Simulation summary

## Sr2TiNbSe6 (space group P4/mmm, no. 123)
LDA results
computed E_gap: 0.00 eV

## MgCdZnSe3 (space group P3m1)
PET-OMAD-S+D3(BJ) (machine-learned potential) results
lowest optical phonon frequency at Γ (imaginary shown as negative): 19.68 cm^-1